Calculated properties

Y2ZnTlBi in R3m by r²SCAN -> theoretical band gap E_g 0.0 eV
KBiTe2 in R-3m by HSE -> theoretical band gap E_g 1.6 eV
Na2HfO3 in Immm by HSE -> theoretical band gap E_g 5.2 eV
mercury indium telluride HgIn₂Te₄ in I4̄2m, #121 by HSEsol -> theoretical band gap E_g 1.2 eV [measured: band gap 0.9 eV (defect stannite, single crystal, 300 K, direct, E perpendicular to c, electroreflectance)]
Cu₂O₃H₃Cl in P2₁/m, #11 by HSE -> theoretical band gap E_g 3.5 eV
cesium silver aluminum carbide Cs₂AgAlC₆ in Amm2, #38 by evGW0 -> theoretical band gap E_g 5.1 eV
TlTaK₂Po₄ in I4̄2m, #121 by HSE -> theoretical band gap E_g 1.6 eV
Si₂H₆S in P4₂nm, #102 by HSE -> theoretical band gap E_g 5.5 eV
K2CuAuCl6 in P21/c by HSEsol -> theoretical band gap E_g 1.6 eV
cesium sodium iodide Cs₂NaI in Fm3̄m, #225 by r2SCAN+rVV10 -> theoretical band gap E_g 0.9 eV
chalcopyrite SnCdP₂ in I4̄2d, #122 by HSE -> theoretical band gap E_g 1.1 eV [measured: band gap 1.14 eV]
cesium arsenide Cs₃As₇ in P2₁, #4 by HSE -> theoretical band gap E_g 2.1 eV
SrP₂O₃N₂ in Cm, #8 by GGA-PBE -> theoretical band gap E_g 4.7 eV
gallium aluminum chloride GaAlCl₄ in Pnna, #52 by HSE -> theoretical band gap E_g 5.2 eV
Ni2MnAl in Fm-3m by GGA-PBE -> theoretical band gap E_g 0.0 eV
vanadium iodide VI₂ in Pnnm, #58 by HSE -> theoretical band gap E_g 2.9 eV
cesium terbium sulfide CsTbS₂ in I4/mcm, #140 by r²SCAN (remark: 4f levels left out) -> theoretical band gap E_g 3.0 eV
NaAg(CN)2 in P63/mmc by HSE -> theoretical band gap E_g 3.7 eV
ZnLuAsO in P4/nmm, #129 by HSE -> theoretical band gap E_g 1.7 eV
ytterbium hafnium tantalum germanide YbHfTa₃Ge₄ in P1̄, #2, ISPIN = 1 by r²SCAN -> theoretical band gap E_g 0.0 eV
BiSbCl₆ in P2₁, #4 by r2SCAN+D4 -> theoretical band gap E_g 3.6 eV
thallium scandium oxide TlScO₂ in R3̄m, #166 by HSE -> theoretical band gap E_g 1.5 eV
NpBi₂O₆Cl in P3̄, #147, ISPIN = 1 by r2SCAN+rVV10 -> theoretical band gap E_g 1.1 eV
Mg₁₆NbAl₁₂ intermetallic in I4̄3m, #217 by r²SCAN -> theoretical band gap E_g 0.0 eV
Fe3TaO6 in P1 by r2SCAN+U -> theoretical band gap E_g 1.1 eV
cesium hydride CsH in I4/mcm, #140 by HSE -> theoretical band gap E_g 3.1 eV [measured: CsH (Fm-3m): band gap 4.4 eV (at zero pressure)]
SnCs₂TeS₂ in C2/m, #12 by r2SCAN+rVV10 -> theoretical band gap E_g 2.3 eV
hafnium titanium fluoride HfTiF₆ in R3̄, #148 by r2SCAN+rVV10 -> theoretical band gap E_g 0.8 eV
Sc3Tl2 in Immm by r²SCAN -> theoretical band gap E_g 0.0 eV
Cs₃LiSn₄ intermetallic in Cmcm, #63 by r²SCAN -> theoretical band gap E_g 1.1 eV
Ba₂SrBi₂ intermetallic in P3̄m1, #164 by HSE -> theoretical band gap E_g 0.5 eV
barium iridium oxide Ba₃Ir₂O₉ in R3̄m, #166 by GGA-PBE -> theoretical band gap E_g 0.3 eV